1. Fe18Cd5O32 in R3m: r2SCAN+U largest atomic moment 4.00 μB, magnetisation 1.09 T, lead of parallel spins over the best other order -97 meV per magnetic atom
2. Bi2SiTe5 in P-1: r2SCAN+rVV10 volume 34 Å³ per atom
3. MnCo3Se4 in P-3m1: r2SCAN+rVV10 formation energy -0.4 eV per atom
4. Hf3O4H4 in P2_1/m: r²SCAN formation energy -2.2 eV per atom
5. Ru2Mg2O7 in I4_122: r²SCAN net moment per magnetic atom with spins free to turn 0.00 μB
6. Al2AgCr in P4mm: r²SCAN formation energy -0.1 eV per atom
7. MoPdAg2 in P21/m: r²SCAN formation energy 0.0 eV per atom
8. NdRuSi2 in P21/m, (001) surface: r²SCAN work function 4.4 eV
9. ScZr3N5 in P-1: r2SCAN+rVV10 density 5.50 g/cm³, energy above competing phases 27 meV/atom, cohesive energy 7.06 eV/atom
10. ordered W0.5Mo0.5O3 in Fm-3m: GGA-PBEsol shear modulus 116 GPa, Young's modulus 296 GPa
11. W3SiN6 in P63/mcm: r²SCAN volume 10 Å³ per atom
12. MnPo2 in P-3m1, double counting: fixed, kelvin: 600: r2SCAN+DMFT at 600 K with a fixed double counting magnetic ions' share of the states at the poorer edge of the gap by DMFT, taken as 0 if there is no gap or a wide band sets it 0.00 %
13. Mn4SiO10 in P-42_1m: HSE mean altermagnetic splitting in HSE06 0.032 eV
14. WNiB in Pnma, (013) surface, no spin: r²SCAN work function 4.8 eV
15. Ga2PdSe4 in I4/m: r2SCAN+rVV10 theoretical band gap 1.7 eV
16. NiMnSc6 in P2_1/m: r²SCAN formation energy -0.1 eV per atom
17. Cu5O4F in P-1: r²SCAN largest atomic moment 0.60 μB, magnetisation 0.00 T, size of the spin polarisation at Fermi level 0.00 %, lead of parallel spins over the best other order -36 meV per magnetic atom
18. GdTaO4 in P2/c: r²SCAN gain of a spin spiral over the lowest collinear order 0.0 meV per magnetic atom, angle from collinear of the spiral's nearest spins that turn 0.00 °, twist of the spin spiral 0 ° per nm
19. TaOI2Br in Cm: r2SCAN+rVV10 net magnetic moment 0.0 μB per atom
20. Tl2SeS in P4/mbm, (100) surface: r2SCAN+rVV10 surface energy 0.3 J/m²
21. Ga3MoZr in Cm: r²SCAN density 7.81 g/cm³, energy above competing phases 78 meV/atom, cohesive energy 4.35 eV/atom, states at Fermi level 0.34 per eV per atom
22. Ni2In2O5 in C2/c: r2SCAN+U volume 11 Å³ per atom
23. Al2MgSe4 in R-3m: r²SCAN volume 25 Å³ per atom
24. Mo2Ba3O7 in I4/mmm: r2SCAN+U net magnetic moment 0.0 μB per atom
25. FeMnF6 in P-1: r2SCAN+U (remark: not an altermagnet) spin polarisation of a current along its best direction 0.00 %, largest altermagnetic splitting 0.00 eV, mean altermagnetic splitting 0.000 eV
26. Sn2PbHg3NaK5 in Amm2: r2SCAN+rVV10 net magnetic moment 0.0 μB per atom
27. CaRu2O5 in Pnma: r²SCAN formation energy -1.7 eV per atom
28. AgCaSe2 in P2_1/c: r²SCAN net magnetic moment 0.0 μB per atom
29. Hg2PbF6 in P321: derived from DFT (r2SCAN) band gap of the r2SCAN run from which G0W0 starts 1.98 eV
30. KAgNiF6 in F-43m, (311) surface: r2SCAN+U (remark: may be polar) surface energy 0.7 J/m²
31. NaOH·H2O in C2/m, (110) surface: r2SCAN+rVV10 (remark: perhaps lowered by a distortion) surface energy 0.2 J/m²
32. Sn3Hf5Ba in Cmcm: r²SCAN volume 27 Å³ per atom